Computed values

## clean (111) surface of copper, (1-ethyl-1,4-cyclohexadiene)(ethylbenzene)ruthenium adsorbed on a full inhibitor layer of 3-hexyne (bound by hexyne → C6H9* + ½ H2; 2.7 per nm²), less one molecule per cell,, cell footprint 1.48 nm², gas pressure set to 10 Pa
transition-state theory on rev-vdW-DF2//r2SCAN+rVV10 results
remark: not checked against measurements; with estimated vibrations
base-10 logarithm of the equilibrium fractional coverage of the intact adsorbate at 250 °C, without reactions: -7.2

## AlN(0001) with 0.75 ML NH2 and 0.25 ML NH3 on the surface Al atoms, after the reaction N-H* + MoO2Br2 → N-MoO2Br* + HBr, reaction MoO2Br* + H2 → MoHOBr(OH)*, 1.00 nm² of surface per supercell
HSE06-D3(BJ)//r2SCAN+rVV10 results
remark: not checked against measurements; the polar slab has an unscreened field; the precursor's own reaction is doubtful; the reference surface relaxed to a lower form
ΔE‡ relative to the separated reactants: 1.42 eV
reaction energy from the separated reactants to the adsorbed products: 0.63 eV

## bare W(110), reaction [C5H7O2]* + Hf(MeCp)2Me2 → Me* + [C5H7O2]Hf(MeCp)2Me* (Hf(MeCp)2Me2 = dimethylbis(methylcyclopentadienyl)hafnium) at a full inhibitor layer of acetylacetone (enol) (bound by Hacac → C5H7O2* + ½ H2; 2.7 per nm²), 1.48 nm² cell
r2SCAN+rVV10 results
remark: not checked against measurements
reaction energy from the separated reactants to the adsorbed products: 0.30 eV

## amorphous SiO2 surface bearing 4.1 OH groups per nm², reaction O-H* + Ru(EtCp)2 → O-Ru(EtCp)* + EtCpH (Ru(EtCp)2 = bis(ethylcyclopentadienyl)ruthenium) at a full inhibitor layer of octylphosphonic acid (bound by OctPO3H2 + OH* → PC8H18O3* + H2O; 4.1 per nm²), less one molecule per cell,, cell footprint 1.45 nm², gas pressure set to 10 Pa
transition-state theory on rev-vdW-DF2//r2SCAN+rVV10 results
remark: not checked against measurements; from a constrained structure, not a true saddle; one patch of a glass that a learned potential made; the reference layer relaxed to a lower form; the separated products may be too high; the slab has a lower form; with estimated vibrations
lg(r_net / s⁻¹) per site, competing pathways excluded, T = 150 °C: -37.4
lg(r_net / s⁻¹) per site, competing pathways excluded, T = 250 °C: -30.9
lg(r_net / s⁻¹) per site, competing pathways excluded, T = 350 °C: -26.4

## Cl-capped silicon (100)-(2×1) surface, one Cl on each atom of the dimers, reaction Cl* + Hf(MeCp)2Me(OMe) → Me* + Hf(MeCp)2Cl(OMe) (Hf(MeCp)2Me(OMe) = methoxo(methyl)bis(methylcyclopentadienyl)hafnium), cell footprint 1.18 nm², gas pressure set to 10 Pa
transition-state theory on rev-vdW-DF2//r2SCAN+rVV10 results
remark: this method missed its lab check on sticking probabilities; a lower path may exist; the saddle covers only part of the step
lg(r_net / s⁻¹) per site, competing pathways excluded, T = 150 °C: -4.8
lg(r_net / s⁻¹) per site, competing pathways excluded, T = 250 °C: -4.5
lg(r_net / s⁻¹) per site, competing pathways excluded, T = 350 °C: -4.2
lg(r_net / s⁻¹) per site, competing pathways excluded, T = 450 °C: -4.0

## amorphous HfO2 surface bearing 6.7 OH groups per nm², reaction O-[C6H15Si]* + Hf(NMe2)4 → O-Hf(NMe2)3* + [C6H15Si]NMe2 (Hf(NMe2)4 = tetrakis(dimethylamido)hafnium) at a full inhibitor layer of butyl(dimethylamino)dimethylsilane (bound by SiMe2(nBu)(NMe2) + H* → SiC6H15* + C2H7N; 2.5 per nm²), cell footprint 1.19 nm², gas pressure set to 10 Pa
transition-state theory on optB88-vdW//r2SCAN+rVV10 results
remark: not checked against measurements; from a constrained structure, not a true saddle; one patch of a glass that a learned potential made; with estimated vibrations
log10 of the forward rate constant from the adsorbed state (s⁻¹) at 250 °C: -35.5

## amorphous Si3N4 film surface with NH2 and NH site densities of 4.3 and 4.3 nm⁻², respectively, reaction [C2H3O2]* + MoCp2H2 → H* + [C2H3O2]MoH(C5H5)2 (MoCp2H2 = bis(cyclopentadienyl)dihydridomolybdenum) at a full inhibitor layer of acetic acid (bound by AcOH + NH2* → C2H3O2* + NH3; 4.3 per nm²), cell footprint 1.16 nm², gas pressure set to 10 Pa
transition-state theory on HSE06-D3(BJ)//r2SCAN+rVV10 results
remark: not checked against measurements; its edge-sharing tetrahedra may be unusually reactive; one patch of a glass that a learned potential made; the slab has a lower form; with estimated vibrations
log10 of the forward rate constant from the adsorbed state (s⁻¹) at 250 °C: -19.7

## pristine TiN(100), reaction [C4H10N]* + Mo(CO)6 → [C4H10N]Mo(CO)5* + CO at a full inhibitor layer of butylamine (bound by BuNH2 → C4H10N* + ½ H2; 5.6 per nm²), 1.78 nm² of surface per supercell
rev-vdW-DF2//r2SCAN+rVV10 results
remark: not checked against measurements; from a constrained structure, not a true saddle
ΔE‡ relative to the separated reactants: 3.87 eV

## clean (0001) surface of ruthenium, bis(ethylcyclopentadienyl)ruthenium adsorbed on a full inhibitor layer of butyl(dimethylamino)dimethylsilane (bound by SiMe2(nBu)(NMe2) → SiC8H20N* + ½ H2; 1.9 per nm²), less one molecule per cell,, 1.57 nm² of surface per supercell
r2SCAN+rVV10 results
remark: the inhibitors move aside, over an unknown barrier
min. d(Ru···Ru) between adsorbate and surface: 2.56 Å
height of the precursor Ru atom above the topmost heavy atom of the undisturbed layer: -4.8 Å
Bader charge of the adsorbate: -0.28 e

## bare Mo(110), reaction MoO2Cl2 → MoO2Cl2* (between the inhibitors) at a full inhibitor layer of hexanethiol (bound by HexSH → C6H13S* + ½ H2; 5.9 per nm²), 1.54 nm² cell
r2SCAN+rVV10 results
remark: not checked against measurements; the inhibitors move aside, over an unknown barrier; the top may be a constrained point on the way into the layer
ΔE‡ relative to the separated reactants: 1.14 eV
activation barrier relative to the adsorbed state: 1.82 eV

## hydroxylated monoclinic ZrO2(-111), with 4.5 bridging OH per nm², carrying the product of O-H* + MoOF4 → O-MoOF3* + HF, reaction MoOF3* + H2 → MoHF3(OH)*, 1.33 nm² of surface per supercell
r2SCAN+rVV10 results
remark: not checked against measurements; includes a rearrangement of the surface
activation barrier relative to the adsorbed state: 1.40 eV

## disordered RuO2 layer on Ru(0001), with 3.8 OH per nm² (a model of ruthenium's native oxide), reaction Ru(tmm)(CO)3 → Ru(tmm)(CO)2* + CO (Ru(tmm)(CO)3 = tricarbonyl(trimethylenemethane)ruthenium) at a full inhibitor layer of butylphosphonic acid (bound by BuPO3H2 + OH* → PC4H10O3* + H2O; 3.8 per nm²), 1.57 nm² cell, gas at 10 Pa
transition-state theory on r2SCAN+rVV10 results
remark: not checked against measurements; from a constrained structure, not a true saddle; one patch of a glass that a learned potential made; the final products' energy is unknown; with estimated vibrations
lg(r_net / s⁻¹) per site, competing pathways excluded, T = 150 °C: -40.3
lg(r_net / s⁻¹) per site, competing pathways excluded, T = 250 °C: -32.8
lg(r_net / s⁻¹) per site, competing pathways excluded, T = 350 °C: -27.6

## amorphous WO3 with 4.1 OH per nm² (a model of tungsten's native oxide), carrying the product of O-H* + Ru(EtCp)(dmpd) → O-Ru(EtCp)* + Hdmpd, reaction Ru(EtCp)* + H2 → RuH(EtCp)* + H* (with that H on an atom that held the fragment), cell footprint 1.46 nm², gas pressure set to 10 Pa
transition-state theory on HSE06-D3(BJ)//r2SCAN+rVV10 results
remark: not checked against measurements; its electronic state is in doubt; one patch of a glass that a learned potential made; the adsorbed and transition states count from slightly different forms of the surface; the precursor's own reaction is doubtful; the product can fall back, so it assumes a further step that takes 1 s; the reference surface relaxed to a lower form
lg(r_net / s⁻¹) per site, competing pathways excluded, T = 150 °C: -15.2
lg(r_net / s⁻¹) per site, competing pathways excluded, T = 250 °C: -14.3
lg(r_net / s⁻¹) per site, competing pathways excluded, T = 350 °C: -13.7
lg(r_net / s⁻¹) per site, competing pathways excluded, T = 450 °C: -13.2

## Al2O3 (amorphous, 7.2 surface F per nm²), reaction F* + Hf(MeCp)2Me(OMe) → Me* + Hf(MeCp)2F(OMe) (Hf(MeCp)2Me(OMe) = methoxo(methyl)bis(methylcyclopentadienyl)hafnium), cell footprint 2.22 nm², gas pressure set to 10 Pa
transition-state theory on ωB97M-V//r2SCAN+rVV10 results
remark: r2SCAN+rVV10 missed its lab check on sticking probabilities; a lower path may exist; an unconfirmed saddle; one patch of a glass that a learned potential made; other bonds change too; the slab has a lower form; with estimated vibrations
lg(r_net / s⁻¹) per site, competing pathways excluded, T = 150 °C: -7.8
lg(r_net / s⁻¹) per site, competing pathways excluded, T = 250 °C: -4.0
lg(r_net / s⁻¹) per site, competing pathways excluded, T = 350 °C: -1.4
lg(r_net / s⁻¹) per site, competing pathways excluded, T = 450 °C: -0.6